With r2SCAN+rVV10, we obtain for a (100)-oriented Tb5HgSe4 surface [#87] a surface energy σ of 1.06 J m-2.
With DFT (r2SCAN), we obtain for the (100) surface of ZrFe4Al [F-43m] a surface energy σ of 2.24 J m-2.
With r2SCAN+rVV10, we obtain for a (111)-oriented HfNiBi surface [#216] (no spin) a surface energy σ of 1.08 J m-2.
With r2SCAN+rVV10, we obtain for a (10-12)-oriented cinnabar-type mercury selenide surface a surface energy σ of 0.36 J m-2.
With DFT (r2SCAN), we obtain for the (10-10) surface of Sc2GeN [P63/mmc] a surface energy σ of 1.26 J m-2.
Calculations on a (110)-oriented Cs2Te3 surface [#36] with DFT (r2SCAN) yield a surface energy σ of 0.15 J m-2.
With r2SCAN+rVV10, we obtain for a (01-12)-oriented EuGe2-type calcium disilicide surface a surface energy σ of 1.02 J m-2.
With DFT (r2SCAN), we obtain for a (21-31)-oriented ScMnSi surface [#189] a surface energy σ of 1.72 J m-2.
With r2SCAN+rVV10, we obtain for a (11-20)-oriented Ag3BiTe4 surface [#160] (remark: perhaps lowered by a distortion) a surface energy σ of 0.31 J m-2.
With DFT (r2SCAN), we obtain for a (110)-oriented lanarkite-type dilead molybdate surface a surface energy σ of 0.31 J m-2.
Calculations on a (103)-oriented DyNi2P2 surface [#139] (no spin) with DFT (r2SCAN) yield a surface energy σ of 1.11 J m-2.
With DFT (r2SCAN), we obtain for a (001)-oriented GdMg2Cu surface [#63] a surface energy σ of 1.11 J m-2.